{"compound": "Ca1 Ni3", "space_group": "R-3m, #166", "method": "r2SCAN meta-GGA", "rigidity modulus [GPa]": 54, "Young's modulus of elasticity [GPa]": 140}
{"compound": "Sc2InSe4", "space_group": "Cmcm", "method": "r2SCAN+rVV10", "rigidity modulus [GPa]": 31, "Young's modulus of elasticity [GPa]": 79}
{"compound": "N1 Ti3 V3", "space_group": "Fd-3m, #227", "method": "r2SCAN meta-GGA", "rigidity modulus [GPa]": 62, "Young's modulus of elasticity [GPa]": 167}
{"compound": "Ho5Co2Bi", "space_group": "I4/mcm", "method": "r2SCAN+rVV10", "rigidity modulus [GPa]": 24, "Young's modulus of elasticity [GPa]": 64}
{"compound": "YAG (Y3Al5O12)", "method": "r2SCAN meta-GGA", "rigidity modulus [GPa]": 113, "Young's modulus of elasticity [GPa]": 283, "lab value": "shear modulus = 114 GPa (garnet), Young's modulus = 282 GPa (garnet, single crystal)"}
{"compound": "Ba2AgO3", "space_group": "Immm", "method": "r2SCAN meta-GGA", "rigidity modulus [GPa]": 40, "Young's modulus of elasticity [GPa]": 103}
{"compound": "HfNbO4", "space_group": "I41md", "method": "r2SCAN meta-GGA", "rigidity modulus [GPa]": 86, "Young's modulus of elasticity [GPa]": 229}
{"compound": "BiTi2O6", "space_group": "P-31m", "method": "r2SCAN meta-GGA", "rigidity modulus [GPa]": 84, "Young's modulus of elasticity [GPa]": 217}
{"compound": "Ag2 Cd1 Se3 Si1 Te1", "space_group": "Cm, #8", "method": "r2SCAN+rVV10", "rigidity modulus [GPa]": 13, "Young's modulus of elasticity [GPa]": 37}
{"compound": "C15b Laves phase MgCu4Sn", "method": "r2SCAN meta-GGA", "rigidity modulus [GPa]": 64, "Young's modulus of elasticity [GPa]": 162}
{"compound": "Er4 S3", "space_group": "R-3m, #166", "method": "r2SCAN meta-GGA", "rigidity modulus [GPa]": 45, "Young's modulus of elasticity [GPa]": 116}
{"compound": "ScAl2CON", "space_group": "P63mc", "method": "r2SCAN meta-GGA", "rigidity modulus [GPa]": 133, "Young's modulus of elasticity [GPa]": 325}
{"compound": "HfMn2Ga5", "space_group": "I4/mmm", "method": "r2SCAN meta-GGA", "rigidity modulus [GPa]": 69, "Young's modulus of elasticity [GPa]": 168}
{"compound": "stannite Ag2CdSnS4", "method": "r2SCAN meta-GGA", "rigidity modulus [GPa]": 14, "Young's modulus of elasticity [GPa]": 40}
{"compound": "Ag9 N1 O11 Si2", "space_group": "P1, #1", "method": "r2SCAN meta-GGA", "rigidity modulus [GPa]": 14, "Young's modulus of elasticity [GPa]": 39}
{"compound": "Ge1 Ni4 V1", "space_group": "C2/m, #12", "method": "r2SCAN meta-GGA", "rigidity modulus [GPa]": 75, "Young's modulus of elasticity [GPa]": 201}
{"compound": "Sn1 Ti6 Zn1", "space_group": "P-6m2, #187", "method": "r2SCAN meta-GGA", "rigidity modulus [GPa]": 43, "Young's modulus of elasticity [GPa]": 115}
{"compound": "Zn2SiSe4", "space_group": "I-4", "method": "r2SCAN meta-GGA", "rigidity modulus [GPa]": 28, "Young's modulus of elasticity [GPa]": 70}
{"compound": "Ga2 P1 Ti6", "space_group": "P-62m, #189", "method": "r2SCAN meta-GGA", "rigidity modulus [GPa]": 83, "Young's modulus of elasticity [GPa]": 207}
{"compound": "Cs2LiTbCl6", "space_group": "Fm-3m", "method": "r2SCAN meta-GGA", "rigidity modulus [GPa]": 12, "Young's modulus of elasticity [GPa]": 31}
{"compound": "Bi1 Mg1 Mn1", "space_group": "P21/m, #11", "method": "r2SCAN meta-GGA", "rigidity modulus [GPa]": 14, "Young's modulus of elasticity [GPa]": 38}
{"compound": "Dy6 Mo1 O12", "space_group": "R-3, #148", "method": "r2SCAN meta-GGA", "rigidity modulus [GPa]": 73, "Young's modulus of elasticity [GPa]": 189}
{"compound": "In3 La2 Sn3", "space_group": "Pmmm, #47", "method": "r2SCAN meta-GGA", "rigidity modulus [GPa]": 26, "Young's modulus of elasticity [GPa]": 68}
{"compound": "HfNbN2", "space_group": "P4/mmm", "method": "r2SCAN+rVV10", "rigidity modulus [GPa]": 158, "Young's modulus of elasticity [GPa]": 403}
{"compound": "S1 Tl1 Zr3", "space_group": "Cmcm, #63", "method": "r2SCAN meta-GGA", "rigidity modulus [GPa]": 40, "Young's modulus of elasticity [GPa]": 107}
{"compound": "Ge1 Hf1", "space_group": "Cmcm, #63", "method": "r2SCAN meta-GGA", "rigidity modulus [GPa]": 67, "Young's modulus of elasticity [GPa]": 172}
{"compound": "C1 La2 Ni2 Si2", "space_group": "C2/m, #12", "method": "r2SCAN meta-GGA", "rigidity modulus [GPa]": 39, "Young's modulus of elasticity [GPa]": 102}
{"compound": "Cd1 I2", "space_group": "I-42d, #122", "method": "r2SCAN+rVV10", "rigidity modulus [GPa]": 6, "Young's modulus of elasticity [GPa]": 15, "lab value": "Cd1 I2 (Cd1 I2 type, P-3m1): shear modulus = 8.51 GPa (298 K, Hill average from single-crystal constants, Brillouin scattering)"}
{"compound": "pyrite-type SiAs2", "method": "r2SCAN meta-GGA", "rigidity modulus [GPa]": 57, "Young's modulus of elasticity [GPa]": 142}
{"compound": "Ge1 Pb1 S2", "space_group": "P21/c, #14", "method": "r2SCAN+rVV10", "rigidity modulus [GPa]": 20, "Young's modulus of elasticity [GPa]": 50}
{"compound": "YSc3O6", "space_group": "P21/m", "method": "r2SCAN meta-GGA", "rigidity modulus [GPa]": 91, "Young's modulus of elasticity [GPa]": 235}
{"compound": "Al2 Mo3 Nb3", "space_group": "R32, #155", "method": "r2SCAN meta-GGA", "rigidity modulus [GPa]": 91, "Young's modulus of elasticity [GPa]": 238}